Computed values

SevenNet-0 (machine-learned potential) predicts that BaPdPO6 [No. 149] has a second-order elastic constant C44 of 36.60 GPa, a Poisson's ratio (Voigt–Reuss–Hill average) of 0.334, a speed of sound (longitudinal, polycrystalline) of 5.407 km/s, a shear sound speed (polycrystalline) of 2.699 km/s and an elastic-constant Debye temperature TD of 374.2 K.

MACE-MPA-0+D3(BJ) (machine-learned potential) gives C2MgN2S2 [P21/c] (remark: without LO-TO splitting) an ω_max(Γ) of 2143 cm^-1.

r2SCAN predicts that CdGa4Bi4Te [R3m] has a volume of 32.7 Å³/atom.

HSE06 gives Pt3Ag2Cu [No. 164] a calculated band gap of 0.00 eV.